First-principles data

| Compound | Symmetry | Case | Functional | Remark | Step-step repulsion coefficient A (in an energy per length of A/w² for terraces of width w) [meV Å] |
|---|---|---|---|---|---|
| Cu | Fm-3m | surface step with line direction [1-12] on the (110) plane, no reconstruction, monolayer-high | RPBE on rescaled PBEsol geometries | not checked against measurements; not resolved from the numerical error | -15 |
| Ni | Fm-3m | surface step with line direction [010] on the (100) plane, no reconstruction, monolayer-high | LDA on rescaled PBEsol geometries | not checked against measurements; not resolved from the numerical error | 42 |